formula  space group  functional  calculated band gap [eV]
Mg6 O8 Pt1  Cmcm  HSE06  4.44
Bi2 Lu1 Zr1  P-3m1  r²SCAN+rVV10  0.00